Task: estimate the r2SCAN meta-GGA result for lanthanum tantalum oxide (LaTa$_{3}$O$_{9}$) (Pnma) (300 K).
Answer: median lifetime (heat carriers along the worst direction) 2.4 ps

Task: estimate the r²SCAN+U result for sodium iron molybdenum oxide (NaFeMo$_{2}$O$_{8}$) (C2/c) (300 K).
Answer: median lifetime (heat carriers along the best direction) 2.1 ps

Task: estimate the r2SCAN meta-GGA result for LiPbP3O9 (P-1) (at 300 K).
Answer: median lifetime (heat carriers along the best direction) 2.7 ps

Q: What does r²SCAN+U+rVV10 give for NiS$_{2}$O$_{6}$F$_{2}$ (P-3) (300 K)?
A: The median lifetime (heat carriers along the worst direction) is 8.5 ps.

Task: estimate the r2SCAN meta-GGA result for α-NaVO$_{3}$ (300 K).
Answer: median lifetime (heat carriers along the best direction) 0.82 ps

Task: estimate the r2SCAN meta-GGA result for KBe$_{2}$(BO$_{3}$)F$_{2}$ (R-3c) (300 K).
Answer: median lifetime (heat carriers along the worst direction) 2.3 ps